Relaxed structures from a DFT study of Pt on Hf's site at the coherent twin boundary through the cations on (111) in HfN (Fm-3m)

They can include metastable forms and reference structures, such as a clean host or a free molecule. Learned potentials proposed many of the starting structures, and made any amorphous part.

A guest at one site (Hf125N126Pt), relaxed in r2SCAN:
252
Lattice="9.6 0 0 -4.8 8.3139 0 0 0 36.7369" pbc="T T T"
Hf 1.594 0.92 1.235
Hf 4.806 0.92 1.235
Hf 8 0.931 1.239
Hf -0.014 3.703 1.222
Hf 3.2 3.703 1.235
Hf 6.414 3.703 1.222
Hf -1.6 6.45 1.222
Hf 1.593 6.463 1.239
Hf 4.807 6.463 1.239
N 3.2 1.848 2.516
N 0.019 1.863 2.542
N 6.381 1.863 2.542
N 1.596 4.595 2.542
N 4.804 4.595 2.542
N -3.177 7.399 2.542
N -0.023 7.399 2.542
N 3.2 7.39 2.504
N -1.6 4.619 2.559
Hf 1.573 2.787 3.827
Hf 4.827 2.787 3.827
Hf 8 2.754 3.847
Hf 0.015 5.551 3.847
Hf 3.2 5.581 3.783
Hf 6.385 5.551 3.847
Hf -1.6 8.283 3.827
Hf 1.634 8.294 3.783
Hf 4.766 8.294 3.783
N 1.387 0.801 5.123
N 5.013 0.801 5.123
N 3.2 3.94 5.123
N 8 0.935 5.184
N 0.014 3.687 5.189
N 6.387 3.687 5.189
N -1.6 6.482 5.189
N 1.59 6.461 5.184
N 4.81 6.461 5.184
Pt 3.2 1.848 5.744
Hf 3.2 7.39 6.439
Hf 0.064 1.859 6.526
Hf 6.336 1.859 6.526
Hf -1.6 4.619 6.488
Hf 1.622 4.557 6.526
Hf 4.778 4.557 6.526
Hf -3.157 7.44 6.526
Hf -0.043 7.44 6.526
N 0.004 0.003 7.743
N 6.396 0.003 7.743
N 8 2.752 7.729
N 3.2 5.538 7.743
N 0.017 5.552 7.729
N 6.383 5.552 7.729
N 1.522 2.816 7.837
N 4.878 2.816 7.837
N -1.6 8.224 7.837
Hf 1.626 0.939 9.118
Hf 4.774 0.939 9.118
Hf 8 0.906 9.131
Hf 3.2 3.665 9.118
Hf 1.616 6.475 9.131
Hf 4.784 6.475 9.131
Hf -0.028 3.711 9.172
Hf 6.428 3.711 9.172
Hf -1.6 6.434 9.172
N 0.003 0.002 10.532
N 6.397 0.002 10.532
N 1.589 2.778 10.547
N 4.811 2.778 10.547
N 8 2.763 10.534
N 0.007 5.547 10.534
N 3.2 5.539 10.532
N 6.393 5.547 10.534
N -1.6 8.301 10.547
Hf -0.003 1.843 11.775
Hf 3.2 1.848 11.78
Hf 6.403 1.843 11.775
Hf -1.6 4.619 11.819
Hf 1.602 4.623 11.775
Hf 4.798 4.623 11.775
Hf -3.205 7.39 11.775
Hf 0.005 7.39 11.775
Hf 3.2 7.39 11.799
N 1.602 0.925 13.079
N 4.798 0.925 13.079
N 8 0.926 13.08
N 0.008 3.691 13.078
N 3.2 3.693 13.079
N 6.392 3.691 13.078
N -1.6 6.475 13.078
N 1.598 6.465 13.08
N 4.802 6.465 13.08
Hf 0.001 0.001 14.41
Hf 6.399 0.001 14.41
Hf 1.593 2.775 14.41
Hf 4.807 2.775 14.41
Hf 8 2.768 14.411
Hf 0.003 5.544 14.411
Hf 3.2 5.541 14.41
Hf 6.397 5.544 14.411
Hf -1.6 8.306 14.41
N 0.001 1.846 15.712
N 3.2 1.848 15.702
N 6.399 1.846 15.712
N -1.6 4.619 15.709
N 1.602 4.619 15.712
N 4.798 4.619 15.712
N -3.201 7.392 15.712
N 0.001 7.392 15.712
N 3.2 7.39 15.71
Hf 1.602 0.925 17.007
Hf 4.798 0.925 17.007
Hf 8 0.927 17.005
Hf 0.002 3.694 17.005
Hf 3.2 3.693 17.007
Hf 6.399 3.694 17.005
Hf -1.6 6.468 17.005
Hf 1.597 6.465 17.005
Hf 4.803 6.465 17.005
N -1.6 2.772 18.315
N 1.599 2.772 18.315
N 4.801 2.772 18.315
N -3.199 5.542 18.315
N -0.001 5.542 18.315
N 3.2 5.545 18.313
N -1.6 8.313 18.315
N 1.602 8.313 18.313
N 4.798 8.313 18.313
Hf 0 1.846 19.622
Hf 3.2 1.848 19.617
Hf 6.4 1.846 19.622
Hf -1.6 4.619 19.62
Hf 1.601 4.619 19.622
Hf 4.799 4.619 19.622
Hf -3.201 7.391 19.622
Hf 0.001 7.391 19.622
Hf 3.2 7.39 19.622
N 1.601 0.924 20.918
N 4.799 0.924 20.918
N 8 0.925 20.917
N 0 3.695 20.915
N 3.2 3.694 20.918
N 6.4 3.695 20.915
N -1.6 6.466 20.915
N 1.599 6.466 20.917
N 4.801 6.466 20.917
Hf 3.2 0.001 22.221
Hf -1.6 2.774 22.222
Hf 1.601 2.771 22.221
Hf 4.799 2.771 22.221
Hf -3.198 5.541 22.222
Hf -0.002 5.541 22.222
Hf 3.2 5.545 22.221
Hf 1.602 8.313 22.221
Hf 4.798 8.313 22.221
N 0.001 1.846 23.549
N 6.399 1.846 23.549
N -1.6 4.619 23.55
N 1.602 4.619 23.549
N 4.798 4.619 23.549
N -3.201 7.392 23.549
N 0.001 7.392 23.549
N 3.2 1.848 23.55
N 3.2 7.39 23.551
Hf 1.601 0.924 24.839
Hf 4.799 0.924 24.839
Hf 8 0.924 24.836
Hf -0.002 3.696 24.835
Hf 3.2 3.694 24.839
Hf 6.402 3.696 24.835
Hf -1.6 6.464 24.835
Hf 1.6 6.466 24.836
Hf 4.8 6.466 24.836
N -0.001 0 26.099
N 6.401 0 26.099
N -1.6 2.771 26.102
N 1.599 2.772 26.1
N 4.801 2.772 26.1
N -3.2 5.543 26.102
N 0 5.543 26.102
N 3.2 5.543 26.099
N -1.6 8.313 26.1
Hf 0.001 1.848 27.489
Hf 3.2 1.848 27.489
Hf 6.399 1.848 27.489
Hf -1.6 4.619 27.489
Hf 1.6 4.618 27.489
Hf 4.8 4.618 27.489
Hf -3.2 7.391 27.489
Hf 0 7.391 27.489
Hf 3.2 7.39 27.49
N 0 0 28.877
N 3.2 0.002 28.879
N 6.4 0 28.877
N 1.601 2.77 28.879
N 4.799 2.77 28.879
N 8 2.769 28.88
N 0.002 5.544 28.88
N 3.2 5.542 28.877
N 6.398 5.544 28.88
Hf 1.598 0.923 30.134
Hf 4.802 0.923 30.134
Hf 8 0.921 30.131
Hf -0.001 3.695 30.126
Hf 3.2 3.697 30.134
Hf 6.401 3.695 30.126
Hf -1.6 6.466 30.126
Hf 1.602 6.468 30.131
Hf 4.798 6.468 30.131
N 3.2 1.848 31.417
N 0.003 1.853 31.426
N 6.397 1.853 31.426
N -1.6 4.619 31.426
N 1.597 4.614 31.426
N 4.803 4.614 31.426
N -3.194 7.39 31.426
N -0.006 7.39 31.426
N 3.2 7.39 31.423
Hf 3.2 0.01 32.762
Hf 1.609 2.766 32.762
Hf 4.792 2.766 32.762
Hf 8 2.765 32.759
Hf 0.006 5.546 32.759
Hf 3.2 5.548 32.757
Hf 6.394 5.546 32.759
Hf 1.605 8.311 32.757
Hf 4.795 8.311 32.757
N -0.007 3.699 34.049
N 6.407 3.699 34.049
N -1.6 6.459 34.049
N 1.596 0.921 34.057
N 4.804 0.921 34.057
N 8 0.926 34.062
N 3.2 3.7 34.057
N 1.598 6.465 34.062
N 4.802 6.465 34.062
Hf 0.003 1.855 35.347
Hf 6.397 1.855 35.347
Hf 1.595 4.613 35.347
Hf 4.805 4.613 35.347
Hf -3.192 7.389 35.347
Hf -0.008 7.389 35.347
Hf 3.2 7.39 35.339
Hf 3.2 1.848 35.358
Hf -1.6 4.619 35.367
N 3.2 5.548 36.65
N 1.604 8.311 36.65
N 4.796 8.311 36.65
N 3.2 0.001 36.669
N 1.601 2.771 36.669
N 4.799 2.771 36.669
N 8 2.761 36.654
N 0.009 5.548 36.654
N 6.391 5.548 36.654

A guest at one site (Hf125N126Pt), relaxed in r2SCAN with forces of up to 0.11 eV/Å left:
252
Lattice="9.6 0 0 -4.8 8.3139 0 0 0 36.7369" pbc="T T T"
Hf 4.8 0.919 1.229
Hf 3.196 3.697 1.229
Hf 6.404 3.697 1.229
Hf 0 3.755 1.18
Hf -1.548 6.436 1.18
Hf 1.548 6.436 1.18
Hf 1.582 0.914 1.273
Hf 8.018 0.914 1.273
Hf 4.8 6.487 1.273
N 0 1.932 2.426
N -3.127 7.348 2.426
N 3.127 7.348 2.426
N 3.206 1.851 2.547
N 6.395 1.851 2.547
N 4.8 4.612 2.547
N -1.625 4.604 2.552
N 1.625 4.604 2.552
N 0 7.419 2.552
Hf -1.547 2.727 3.814
Hf 1.547 2.727 3.814
Hf 0 5.543 3.822
Hf -3.212 5.61 3.814
Hf 3.212 5.61 3.814
Hf -1.664 8.29 3.814
Hf 1.664 8.29 3.814
Hf 4.8 2.771 3.855
Pt 0 0 4.558
N 4.8 0.928 5.171
N 1.806 1.043 5.21
N 7.794 1.043 5.21
N 0 3.679 5.174
N 3.204 3.693 5.171
N 6.396 3.693 5.171
N 4.8 6.229 5.21
N -1.614 6.474 5.174
N 1.614 6.474 5.174
Hf 0 1.867 6.504
Hf -1.596 4.621 6.454
Hf 1.596 4.621 6.454
Hf -3.183 7.381 6.504
Hf 0 7.385 6.454
Hf 3.183 7.381 6.504
Hf 3.214 1.856 6.562
Hf 6.386 1.856 6.562
Hf 4.8 4.602 6.562
N -1.585 2.773 7.731
N 1.585 2.773 7.731
N 0 5.543 7.727
N -3.191 5.554 7.731
N 3.191 5.554 7.731
N -1.606 8.3 7.731
N 1.606 8.3 7.731
N 0 0 7.759
N 4.8 2.771 7.758
Hf 1.596 0.922 9.134
Hf 4.8 0.91 9.133
Hf 8.004 0.922 9.134
Hf 0 3.705 9.13
Hf 3.188 3.702 9.133
Hf 6.412 3.702 9.133
Hf -1.591 6.461 9.13
Hf 1.591 6.461 9.13
Hf 4.8 6.471 9.134
N 0 0 10.525
N 3.198 0.004 10.519
N 6.402 0.004 10.519
N 1.603 2.768 10.519
N 4.8 2.771 10.52
N 7.997 2.768 10.519
N 0 5.543 10.517
N 3.205 5.542 10.519
N 6.395 5.542 10.519
Hf 3.2 1.847 11.798
Hf 6.4 1.847 11.798
Hf 0 1.85 11.791
Hf -1.598 4.62 11.791
Hf 1.598 4.62 11.791
Hf 4.8 4.619 11.798
Hf -3.198 7.389 11.791
Hf 0 7.388 11.791
Hf 3.198 7.389 11.791
N 1.598 0.923 13.074
N 4.8 0.921 13.072
N 8.002 0.923 13.074
N 0 3.694 13.076
N 3.197 3.697 13.072
N 6.403 3.697 13.072
N -1.601 6.467 13.076
N 1.601 6.467 13.076
N 4.8 6.469 13.074
Hf 0 0 14.401
Hf 3.201 0.001 14.4
Hf 6.399 0.001 14.4
Hf 1.602 2.771 14.4
Hf 4.8 2.771 14.397
Hf 7.998 2.771 14.4
Hf 0 5.543 14.397
Hf 3.201 5.541 14.4
Hf 6.399 5.541 14.4
N 0 1.849 15.707
N 3.2 1.847 15.709
N 6.4 1.847 15.709
N -1.599 4.62 15.707
N 1.599 4.62 15.707
N 4.8 4.619 15.709
N -3.199 7.389 15.707
N 0 7.389 15.707
N 3.199 7.389 15.707
Hf 1.598 0.923 17.004
Hf 4.8 0.924 17.003
Hf 8.002 0.923 17.004
Hf 0 3.694 17.005
Hf 3.2 3.695 17.003
Hf 6.4 3.695 17.003
Hf -1.601 6.467 17.005
Hf 1.601 6.467 17.005
Hf 4.8 6.468 17.004
N 0 0 18.313
N 3.2 0.001 18.31
N 6.4 0.001 18.31
N 1.601 2.771 18.31
N 4.8 2.771 18.31
N 7.999 2.771 18.31
N 0 5.543 18.307
N 3.201 5.542 18.31
N 6.399 5.542 18.31
Hf 0 1.849 19.615
Hf 3.2 1.848 19.616
Hf 6.4 1.848 19.616
Hf -1.598 4.62 19.615
Hf 1.598 4.62 19.615
Hf 4.8 4.618 19.616
Hf -3.199 7.389 19.615
Hf 0 7.388 19.615
Hf 3.199 7.389 19.615
N 1.598 0.923 20.91
N 4.8 0.923 20.909
N 8.002 0.923 20.91
N 0 3.694 20.914
N 3.2 3.695 20.909
N 6.4 3.695 20.909
N -1.601 6.467 20.914
N 1.601 6.467 20.914
N 4.8 6.468 20.91
Hf 0 0 22.221
Hf 3.201 0.002 22.218
Hf 6.399 0.002 22.218
Hf 1.602 2.771 22.218
Hf 4.8 2.771 22.22
Hf 7.998 2.771 22.218
Hf 0 5.543 22.216
Hf 3.202 5.541 22.218
Hf 6.398 5.541 22.218
N 0 1.849 23.544
N 3.199 1.847 23.546
N 6.401 1.847 23.546
N -1.598 4.62 23.544
N 1.598 4.62 23.544
N 4.8 4.62 23.546
N -3.199 7.389 23.544
N 0 7.388 23.544
N 3.199 7.389 23.544
Hf 1.6 0.924 24.831
Hf 4.8 0.925 24.829
Hf 8 0.924 24.831
Hf 0 3.695 24.83
Hf 3.201 3.694 24.829
Hf 6.399 3.694 24.829
Hf -1.6 6.466 24.83
Hf 1.6 6.466 24.83
Hf 4.8 6.466 24.831
N 0 0 26.094
N 3.2 0 26.096
N 6.4 0 26.096
N -1.599 2.771 26.096
N 1.599 2.771 26.096
N 4.8 2.771 26.097
N -3.2 5.543 26.096
N 0 5.543 26.096
N 3.2 5.543 26.096
Hf 0 1.847 27.485
Hf 3.201 1.848 27.484
Hf 6.399 1.848 27.484
Hf -1.601 4.618 27.485
Hf 1.601 4.618 27.485
Hf 4.8 4.618 27.484
Hf -3.2 7.39 27.485
Hf 0 7.391 27.485
Hf 3.2 7.39 27.485
N 0 0 28.871
N 3.198 0.002 28.875
N 6.402 0.002 28.875
N 1.601 2.769 28.875
N 4.8 2.771 28.876
N 7.999 2.769 28.875
N 0 5.543 28.875
N 3.203 5.543 28.875
N 6.397 5.543 28.875
Hf 1.598 0.923 30.126
Hf 4.8 0.922 30.126
Hf 8.002 0.923 30.126
Hf 0 3.697 30.118
Hf 3.199 3.696 30.126
Hf 6.401 3.696 30.126
Hf -1.599 6.466 30.118
Hf 1.599 6.466 30.118
Hf 4.8 6.468 30.126
N 3.203 1.849 31.415
N 6.397 1.849 31.415
N 0 1.852 31.418
N -1.603 4.617 31.42
N 1.603 4.617 31.42
N 4.8 4.615 31.415
N -3.196 7.388 31.418
N 0 7.393 31.42
N 3.196 7.388 31.418
Hf 0 5.543 32.739
Hf 0 0 32.76
Hf 3.194 0.006 32.754
Hf 6.406 0.006 32.754
Hf 1.603 2.763 32.754
Hf 4.8 2.771 32.754
Hf 7.997 2.763 32.754
Hf 3.208 5.545 32.754
Hf 6.392 5.545 32.754
N 4.8 0.92 34.045
N 0 3.696 34.042
N 3.197 3.697 34.045
N 6.403 3.697 34.045
N -1.599 6.466 34.042
N 1.599 6.466 34.042
N 1.601 0.924 34.061
N 7.999 0.924 34.061
N 4.8 6.465 34.061
Hf 0 1.851 35.34
Hf 3.208 1.852 35.349
Hf 6.392 1.852 35.349
Hf -1.6 4.619 35.34
Hf 1.6 4.619 35.34
Hf 4.8 4.609 35.349
Hf -3.197 7.388 35.34
Hf 0 7.39 35.34
Hf 3.197 7.388 35.34
N 0 5.543 36.577
N 0 0 36.66
N 3.186 0.003 36.659
N 6.414 0.003 36.659
N 1.596 2.757 36.659
N 4.8 2.771 36.674
N 8.004 2.757 36.659
N 3.21 5.553 36.659
N 6.39 5.553 36.659

A guest at one site (Hf125N126Pt), relaxed in r2SCAN with forces of up to 0.10 eV/Å left:
252
Lattice="9.6 0 0 -4.8 8.3139 0 0 0 36.7369" pbc="T T T"
Hf 1.599 0.924 1.22
Hf 4.797 0.934 1.235
Hf 8.001 0.934 1.235
Hf -0.008 3.688 1.235
Hf 3.207 3.688 1.235
Hf 6.399 3.695 1.239
Hf -1.611 6.464 1.235
Hf 1.599 6.467 1.229
Hf 4.809 6.464 1.235
N 0.004 1.845 2.544
N 3.194 1.845 2.544
N 6.399 1.839 2.53
N -1.593 4.624 2.53
N 1.599 4.619 2.517
N 4.791 4.624 2.53
N -3.201 7.396 2.544
N -0.001 7.391 2.517
N 3.199 7.391 2.517
Hf 1.599 2.776 3.846
Hf 4.816 2.782 3.835
Hf 7.982 2.782 3.835
Hf 0.004 5.546 3.844
Hf 3.194 5.546 3.844
Hf 6.399 5.523 3.835
Hf -1.597 8.312 3.846
Hf 1.599 8.309 3.844
Hf 4.795 8.312 3.846
N 1.599 6.467 5.124
N 1.599 0.924 5.17
N 4.779 0.947 5.173
N 8.02 0.947 5.173
N -0.011 3.666 5.173
N 3.209 3.666 5.173
N 6.399 3.695 5.187
N -1.631 6.473 5.173
N 4.829 6.473 5.173
Hf 1.599 4.665 6.403
Hf 0.039 7.368 6.403
Hf 3.16 7.368 6.403
Hf 6.399 1.838 6.463
Hf -0.005 1.85 6.473
Hf 3.203 1.85 6.473
Hf -1.592 4.624 6.463
Hf 4.791 4.624 6.463
Hf -3.201 7.386 6.473
N -1.579 2.759 7.745
N 4.777 2.759 7.745
N 1.599 2.977 7.709
N 0.001 5.544 7.734
N 3.197 5.544 7.734
N -3.201 5.568 7.745
N -1.423 8.211 7.709
N 4.621 8.211 7.709
N 1.599 8.312 7.734
Pt 1.599 0.924 8.511
Hf 4.786 0.887 9.144
Hf 8.012 0.887 9.144
Hf 0.038 3.703 9.144
Hf 3.161 3.703 9.144
Hf 6.399 3.695 9.122
Hf -1.575 6.496 9.144
Hf 1.599 6.467 9.128
Hf 4.774 6.496 9.144
N 6.399 0.004 10.52
N -1.582 2.761 10.51
N 4.78 2.761 10.51
N -0.004 5.541 10.52
N 3.202 5.541 10.52
N -3.201 5.565 10.51
N 1.599 2.869 10.592
N -1.517 8.266 10.592
N 4.715 8.266 10.592
Hf 0.033 1.828 11.734
Hf 3.165 1.828 11.734
Hf -3.201 7.429 11.734
Hf 6.399 1.847 11.779
Hf -1.6 4.62 11.779
Hf 4.798 4.62 11.779
Hf 1.599 4.665 11.821
Hf 0.039 7.368 11.821
Hf 3.16 7.368 11.821
N 1.599 0.924 13.081
N 4.79 0.935 13.078
N 8.008 0.935 13.078
N -0.006 3.682 13.078
N 3.204 3.682 13.078
N 6.399 3.695 13.064
N -1.615 6.469 13.078
N 1.599 6.467 13.139
N 4.813 6.469 13.078
Hf -0.001 0 14.398
Hf 3.199 0 14.398
Hf 1.599 2.771 14.398
Hf 4.81 2.778 14.403
Hf 7.988 2.778 14.403
Hf 0.005 5.546 14.413
Hf 3.193 5.546 14.413
Hf 6.399 5.53 14.403
Hf 1.599 8.307 14.413
N 0.004 1.845 15.696
N 3.195 1.845 15.696
N 6.399 1.845 15.709
N -1.599 4.62 15.709
N 1.599 4.612 15.716
N 4.797 4.62 15.709
N -3.201 7.396 15.696
N -0.007 7.394 15.716
N 3.205 7.394 15.716
Hf 1.599 0.924 17.011
Hf 4.797 0.931 17.003
Hf 8.001 0.931 17.003
Hf -0.006 3.69 17.003
Hf 3.204 3.69 17.003
Hf 6.399 3.695 17.007
Hf -1.608 6.465 17.003
Hf 1.599 6.467 17.012
Hf 4.806 6.465 17.003
N 6.399 0 18.312
N 1.599 2.777 18.311
N 4.801 2.772 18.318
N 7.998 2.772 18.318
N -0.001 5.543 18.312
N 3.199 5.543 18.312
N 6.399 5.541 18.318
N -1.596 8.312 18.311
N 4.795 8.312 18.311
Hf 0.001 1.847 19.62
Hf 3.197 1.847 19.62
Hf 6.399 1.844 19.62
Hf -1.598 4.621 19.62
Hf 1.599 4.617 19.627
Hf 4.796 4.621 19.62
Hf -3.201 7.393 19.62
Hf -0.003 7.392 19.627
Hf 3.201 7.392 19.627
N 1.599 0.924 20.92
N 4.799 0.927 20.916
N 7.999 0.927 20.916
N -0.003 3.694 20.916
N 3.202 3.694 20.916
N 6.399 3.695 20.913
N -1.604 6.465 20.916
N 1.599 6.467 20.913
N 4.802 6.465 20.916
Hf -1.601 2.771 22.219
Hf 1.599 2.775 22.216
Hf 4.799 2.771 22.219
Hf -3.201 5.543 22.219
Hf 0.001 5.544 22.217
Hf 3.197 5.544 22.217
Hf -1.598 8.312 22.216
Hf 1.599 8.312 22.217
Hf 4.796 8.312 22.216
N 6.399 1.846 23.548
N -1.6 4.62 23.548
N 4.798 4.62 23.548
N 0.001 1.847 23.55
N 3.197 1.847 23.55
N 1.599 4.617 23.553
N -3.201 7.393 23.55
N -0.003 7.391 23.553
N 3.201 7.391 23.553
Hf 1.599 0.924 24.842
Hf 4.801 0.925 24.843
Hf 7.997 0.925 24.843
Hf -0.003 3.696 24.843
Hf 3.201 3.696 24.843
Hf 6.399 3.695 24.838
Hf -1.601 6.465 24.843
Hf 1.599 6.467 24.841
Hf 4.799 6.465 24.843
N 3.2 0 26.096
N 6.399 0.001 26.098
N 9.599 0 26.096
N 1.599 2.772 26.096
N 4.8 2.772 26.098
N 7.998 2.772 26.098
N -0.001 5.543 26.098
N 3.199 5.543 26.098
N 6.399 5.542 26.098
Hf -0.001 1.848 27.487
Hf 3.2 1.848 27.487
Hf 6.399 1.847 27.487
Hf -1.601 4.619 27.487
Hf 1.599 4.62 27.487
Hf 4.799 4.619 27.487
Hf -3.201 7.39 27.487
Hf 0 7.39 27.487
Hf 3.198 7.39 27.487
N 3.201 -0.001 28.877
N 9.597 -0.001 28.877
N 1.599 2.774 28.877
N 4.8 2.772 28.876
N 7.998 2.772 28.876
N 0 5.544 28.876
N 3.198 5.544 28.876
N 6.399 5.541 28.876
N 1.599 8.313 28.876
Hf 1.599 0.924 30.131
Hf 4.802 0.926 30.138
Hf 7.997 0.926 30.138
Hf -0.004 3.697 30.138
Hf 3.202 3.697 30.138
Hf 6.399 3.695 30.144
Hf -1.601 6.464 30.138
Hf 1.599 6.467 30.148
Hf 4.799 6.464 30.138
N 0.005 1.845 31.429
N 3.193 1.845 31.429
N 6.399 1.844 31.429
N -1.597 4.621 31.429
N 1.599 4.614 31.423
N 4.795 4.621 31.429
N -3.201 7.397 31.429
N -0.005 7.393 31.423
N 3.204 7.393 31.423
Hf 1.599 2.781 32.758
Hf 4.803 2.774 32.752
Hf 7.996 2.774 32.752
Hf 0.002 5.545 32.754
Hf 3.196 5.545 32.754
Hf 6.399 5.539 32.752
Hf -1.592 8.309 32.758
Hf 1.599 8.31 32.754
Hf 4.791 8.309 32.758
N 1.599 0.924 34.047
N 4.797 0.929 34.061
N 8.001 0.929 34.061
N -0.004 3.691 34.061
N 3.202 3.691 34.061
N 6.399 3.695 34.068
N -1.606 6.466 34.061
N 1.599 6.467 34.065
N 4.804 6.466 34.061
Hf 0.006 1.844 35.362
Hf 3.192 1.844 35.362
Hf 6.399 1.842 35.358
Hf -1.596 4.622 35.358
Hf 1.599 4.618 35.355
Hf 4.794 4.622 35.358
Hf -3.201 7.398 35.362
Hf -0.002 7.391 35.355
Hf 3.2 7.391 35.355
N 1.599 2.78 36.669
N 4.803 2.774 36.656
N 7.995 2.774 36.656
N 0.001 5.544 36.67
N 3.197 5.544 36.67
N 6.399 5.538 36.656
N -1.594 8.31 36.669
N 1.599 8.312 36.67
N 4.792 8.31 36.669
